* orthorhombic TaW (Cmmm, no. 65): r2SCAN meta-GGA phonon-limited resistivity at 300 K 8 μΩ cm
* orthorhombic InLa (Imma, no. 74): DFT (PBEsol) phonon-limited resistivity at 300 K 28 μΩ cm
* CaOs2As2 (I4/mmm): r2SCAN meta-GGA phonon-limited resistivity at 300 K 40 μΩ cm
* HfRhPt (Imm2), on the lattice of TaRhPt: r2SCAN meta-GGA phonon-limited resistivity at 300 K 21 μΩ cm
* orthorhombic Si₆TaV₂ (C222, no. 21), using the TaNb₂Si₆ cell parameters: DFT (PBEsol) phonon-limited resistivity at 300 K 58 μΩ cm
* tetragonal AgAlZn₂ (I-4m2, no. 119): r2SCAN meta-GGA phonon-limited resistivity at 300 K 8 μΩ cm
* cubic Ba₂LiO₆Ru (Fm-3m, no. 225): r2SCAN meta-GGA (remark: doubtful) phonon-limited resistivity at 300 K 56 μΩ cm
* monoclinic Al₂TaW (Pm, no. 6): DFT (PBEsol) phonon-limited resistivity at 300 K 16 μΩ cm
* rhombohedral Ti₂W₅ (R-3m, no. 166): DFT (PBEsol) phonon-limited resistivity at 300 K 11 μΩ cm
* orthorhombic CNTaW (Pmm2, no. 25): r2SCAN meta-GGA (remark: doubtful) phonon-limited resistivity at 300 K 23 μΩ cm
* rocksalt hafnium mononitride (Fm-3m, no. 225), uniaxial [111] strain of +1.6%: r2SCAN meta-GGA phonon-limited resistivity at 300 K 16 μΩ cm; vs experimental value: unstrained HfN (fcc, Fm-3m): resistivity 33 μΩ cm
* Rh3Al (Pm-3m): r2SCAN meta-GGA phonon-limited resistivity at 300 K 19 μΩ cm
* orthorhombic VH (vanadium monohydride) (Cccm, no. 66): r2SCAN meta-GGA phonon-limited resistivity at 300 K 12 μΩ cm
* Zr4Mo (I4/m), on the lattice of Ti4Mo: DFT (PBEsol) phonon-limited resistivity at 300 K 29 μΩ cm
* body-centered cubic molybdenum: r2SCAN meta-GGA phonon-limited resistivity at 300 K 5 μΩ cm; vs experimental value: resistivity 5.6 μΩ cm (bulk)
* RuIr (P4/nmm): r2SCAN meta-GGA phonon-limited resistivity at 300 K 8 μΩ cm